Computed values

a free-standing (100) film of 6 cation layers cut from non-polar orthorhombic (Pbcn) Hf0.5Zr0.5O2, indexed on a 4.9 × 5.7 × 5.2 Å cell, Hf and Zr in alternate planes, in-plane lattice relaxed, with areas as cut, bare by HSE06 on r²SCAN+rVV10 geometries (remark: not checked against measurements; the k-mesh can miss a band edge) => electron affinity (from the bulk band edge, mean of both faces) 2.61 eV
a free-standing (-111) film of 3 cation layers cut from monoclinic (P21/c) HfO2, in-plane lattice relaxed, with areas as cut, bare by one-shot HSE06 on r²SCAN+rVV10 orbitals and geometries (remark: not checked against measurements; the k-mesh can miss a band edge) => electron affinity (from the bulk band edge, mean of both faces) 2.25 eV
a free-standing (100) film of 6 cation layers cut from polar orthorhombic (Pca21) ZrO2, polar axis c, with 4 H2O taken up on each face per 26 Å² cell by HSE06 on r²SCAN+rVV10 geometries (remark: not checked against measurements; some molecules are loosely bound and turn easily; sensitive to the arrangement of H; the k-mesh can miss a band edge) => electron affinity (from the bulk band edge, face with the higher vacuum level) 2.54 eV, electron affinity (from the bulk band edge, face with the lower vacuum level) 0.97 eV
(001) slab in vacuum with 6 cation layers cleaved from bulk θ-Al2O3 (space group C2/m), indexed on a 11.8 × 2.9 × 5.6 Å cell, 2×1 cell, with 2 × (O replaced by 2 F) on each face per 34 Å² cell by r²SCAN+rVV10 (remark: not checked against measurements; the k-mesh can miss a band edge) => electron affinity (from the bulk band edge, mean of both faces) 4.59 eV
a free-standing (112) film of 6 cation layers cut from anatase (I41/amd) TiO2, with 1 H2O taken up on each face per 29 Å² cell by one-shot HSE06 on r²SCAN+rVV10 orbitals and geometries (remark: not checked against measurements; sensitive to the arrangement of H; one-shot gaps come out too wide in this compound; the k-mesh can miss a band edge) => electron affinity (mean of both faces) 3.80 eV, calculated band gap (counting any surface states) 4.22 eV
free-standing SnO2 in the rutile structure (P42/mnm, (101) slab, thickness = 10 cation layers), uncovered surfaces by one-shot HSE06 on r²SCAN+rVV10 orbitals and geometries (remark: not checked against measurements; a one-shot gap may be too wide; the k-mesh can miss a band edge) => electron affinity (mean of both faces) 5.97 eV, calculated band gap (counting any surface states) 2.42 eV
a free-standing (001) film of 3 cation layers cut from rutile (P42/mnm) GeO2, bare, held to its symmetry by HSE06 on r²SCAN+rVV10 geometries (remark: not checked against measurements; keeps its phase only while its symmetry is held; the k-mesh can miss a band edge) => electron affinity (from the bulk band edge, mean of both faces) 4.93 eV
freestanding (10-10)-oriented film of wurtzite AlN (P63mc, 6 cation layers thick), uncovered surfaces by r²SCAN+rVV10 (remark: not checked against measurements; the k-mesh can miss a band edge) => electron affinity (from the bulk band edge, mean of both faces) 1.33 eV